First-principles data

Calculations on the neutral Rh_Nb defect in Ni4RhNb in F-43m (24-atom supercell) with r²SCAN (remark: doubtful: two programs disagree under PBEsol) yield a net magnetic moment of the simulation cell (spin only) of 9.917 μB.
With PBEsol+SOC, we obtain for VMoSeTe3 in C2/m a computed energy gap of 0.00 eV.
Calculations on the H_N defect in MoN in P3m1 (1 out of 18) with DFT-LDA (remark: doubtful: it includes the strain energy of another functional's geometry) yield a substitution energy E_sub of 0.91 eV.
With r2SCAN+rVV10+SOC, we obtain for Zr6V5BiC2 in Cm (close pair) (remark: doubtful: it includes the strain energy of another functional's geometry) a defect pairing energy (negative when pairing is favourable) of 0.078 eV.
Calculations on the neutral v_Fe defect (next to 2 Fe, 2 Mn and 8 Ni) in Ni5PdFe4Mn2 in P2/m (24-atom cell, μi = μi(pure element)) with HSE (remark: doubtful: it includes the strain energy of another functional's geometry) yield a ΔEf of 1.10 eV.
With GGA-PBEsol, we obtain for the neutral v_O defect (1-fold site) in MoCu2O5 in C2/m (32-atom cell, μi = μi(pure element)) a ΔEf of 3.29 eV.
With GGA-PBEsol, we obtain for Ga4Al2AsSb5 in C2 a wavenumber of the lowest-lying optical phonon at the Brillouin zone centre (negative if imaginary) of 52.45 cm^-1.
With TM, we obtain for an Al8Ag(001) slab in I4/mmm (8.0 Å slab) an electronic density of states near the Fermi level (within about 0.2 eV) of 0.466 states/eV per atom.
With BEEF-vdW, we obtain for a (010)-oriented film of SnIn5Au3 (slab thickness ca. 14 Å, Miller indices {110} in the underlying cubic lattice, Sb substitution at the outermost In positions) (remark: doubtful) an electronic density of states near the Fermi level (within about 0.2 eV) of 0.372 states/eV per atom.
With r²SCAN, we obtain for the Zr_Ti defect (site 1 of 2) in RhTi3 in Cmcm (1 out of 24) an electronic density of states near the Fermi level (within about 0.4 eV) of 0.934 states/eV per atom.
Calculations on AlPt2Ti2Sb in I-42d with revTPSS (remark: doubtful: it includes the strain energy of another functional's geometry) yield a formation energy per atom of -0.81 eV atom⁻¹.
With r²SCAN, we obtain for Si substituting for Sn in SnGe3 in R-3m (1 in 8) an a-axis lattice constant of 4.154 Å, a c-axis lattice parameter of 40.69 Å, a mean distance between the dopant and its 4 nearest neighbours of 2.488 Å and a change in cell volume per atom of -1.949 %.
Calculations on MgZn2SSe2 in P3m1 with DFT-LDA (remark: doubtful: it includes the strain energy of another functional's geometry) yield a formation energy per atom of -0.89 eV atom⁻¹.
With GGA-PBEsol, we obtain for the C_B defect (3-fold site) in Fe2CrMgB4 in Pmmm (1 out of 16) an electronic density of states near the Fermi level (within about 0.4 eV) of 0.499 states/eV per atom, a spin polarisation near the Fermi level of -4.66 %, a net magnetic moment of the simulation cell (spin only) of 8.241 μB and a max. atomic spin moment ms of 1.096 μB.
With r²SCAN, we obtain for the neutral v_Pd defect in Pd3Ca2Si in R-3m (24-atom supercell) an electronic density of states near the Fermi level (within about 0.4 eV) of 0.339 states/eV per atom.
Calculations on a sheet of SrMg2I6 in C2/m (1 layer) with rev-vdW-DF2 yield an ionization potential of 6.62 eV.
With WC, we obtain for a Mn5Nb4Ta(101) slab in P4/mmm (5.9 Å slab) an electronic density of states near the Fermi level (within about 0.2 eV) of 1.069 states/eV per atom.
With EAM (force field), we obtain for Ag7Pd5 in C2/m (remark: without LO-TO splitting) a highest phonon wavenumber at q = 0 (without LO–TO splitting) of 191 cm^-1.
With r²SCAN, we obtain for the Ru_Si defect in pyrite-type SiN2 (12.5% Ru substitution) (remark: doubtful) a max. atomic spin moment ms of 1.209 μB.
With r2SCAN0, we obtain for AgLaSeTe in P21/c a computed maximum bandgap in the neighbourhood of the Fermi energy of 2.119 eV and a computed E_gap (HOMO-LUMO) of 2.119 eV.
With r²SCAN, we obtain for the neutral H_i defect in AlCa3Na3Sb4 in P63mc (44-atom supercell) a largest host-atom relaxation distance of 0.584 Å.
With r²SCAN, we obtain for Cd substituting for Ca in CaF2 in Fm-3m (1 in 16) a substitution energy E_sub of 5.27 eV.
Calculations on the Zn_Ga defect in Ga2AgNb in P4/mmm (1 out of 16) with GGA-PBEsol yield a substitution energy E_sub of 0.16 eV.
Calculations on the As_N defect (site 6 of 7) in Cr3Ti2Hf2N7 in R3m (4.76% As substitution) with GGA-PBEsol (remark: doubtful: the cells may be in different spin or electronic states, so their differences needn't come from the stated change) yield a spin polarisation near the Fermi level of -15.50 % and a net magnetic moment of the simulation cell (spin only) of 11.72 μB.